First-principles data

Formula & Space group & Case & Method & Remark & Bader charge [e] & Shortest boron-nitrogen distance [angstrom] \\
\hline
BN & F-43m & (100) surface, 18.0 Å slab, with a stepped cut in a cell of 5.11 × 5.11 Å, for the B atom 1.48 Å below the outermost atom & r2SCAN & may depend on the slab's thickness & 2.23 & 1.445 \\